First-principles data

Ba3O9Sb2Sc in No. 164
functional: r2SCAN
mean Bader basin volume (Ba): 22.0 Å³
mean Bader basin volume (Sc): 8.3 Å³
mean Bader basin volume (Sb): 10.1 Å³
mean Bader basin volume (O): 13.4 Å³

Ag2F6MgPb in No. 14
functional: r2SCAN
mean Bader basin volume (Ag): 18.9 Å³
mean Bader basin volume (Pb): 20.3 Å³
mean Bader basin volume (Mg): 4.5 Å³
mean Bader basin volume (F): 13.7 Å³

LiNaS3Te in No. 11
functional: r2SCAN
mean Bader basin volume (Na): 9.3 Å³
mean Bader basin volume (Li): 3.7 Å³
mean Bader basin volume (Te): 20.0 Å³
mean Bader basin volume (S): 33.8 Å³

Ca8Pd2In in C2/m
functional: r2SCAN
mean Bader basin volume (Ca): 19.5 Å³
mean Bader basin volume (Pd): 59.8 Å³
mean Bader basin volume (In): 71.6 Å³

Ho3Li3S8Zr in No. 166
functional: r2SCAN
mean Bader basin volume (Li): 3.9 Å³
mean Bader basin volume (Ho): 14.9 Å³
mean Bader basin volume (Zr): 12.3 Å³
mean Bader basin volume (S): 30.9 Å³

NNiZr2 in No. 63
functional: r2SCAN
mean Bader basin volume (Zr): 13.4 Å³
mean Bader basin volume (Ni): 17.3 Å³
mean Bader basin volume (N): 13.4 Å³

In5IrTh in No. 123
functional: r2SCAN
mean Bader basin volume (Th): 24.5 Å³
mean Bader basin volume (Ir): 24.9 Å³
mean Bader basin volume (In): 23.6 Å³

Al2Br8Sn in No. 12
functional: r2SCAN+rVV10
mean Bader basin volume (Al): 5.3 Å³
mean Bader basin volume (Sn): 24.3 Å³
mean Bader basin volume (Br): 41.0 Å³

CuIn3Mg12 in No. 123
functional: r2SCAN
mean Bader basin volume (Mg): 11.5 Å³
mean Bader basin volume (Cu): 39.6 Å³
mean Bader basin volume (In): 54.3 Å³

BHf5In3 in No. 193
functional: r2SCAN
mean Bader basin volume (Hf): 16.5 Å³
mean Bader basin volume (In): 27.3 Å³
mean Bader basin volume (B): 15.4 Å³

Al5PtRhSr in No. 44
functional: r2SCAN
mean Bader basin volume (Sr): 19.0 Å³
mean Bader basin volume (Rh): 36.8 Å³
mean Bader basin volume (Pt): 38.7 Å³
mean Bader basin volume (Al): 11.3 Å³

Mg3IrCu in Cmcm
functional: r2SCAN
mean Bader basin volume (Mg): 6.6 Å³
mean Bader basin volume (Ir): 38.6 Å³
mean Bader basin volume (Cu): 22.6 Å³